Calculated properties

formula & case & method & remark & zero-point correction to the transition-state energy (relative to the free gas and the empty glass) [eV] \\
\hline
Si-rich hydrogenated amorphous silicon nitride (a-SiN:H, 13 at.% H, Si$_{52}$N$_{56}$H$_{16}$ supercell) & reaction Si-H + NH3 → Si-NH2 + H2 of one molecule with one Si-H bond, at one 1.48 Å bond picked as typical, with the attacked Si bonded to H at 1.48, N at 1.75, N at 1.77 and Si at 2.41 Å, and the leaving H to 1 Si & r2SCAN+rVV10 & the glass is a bond-switching model & -0.03 \\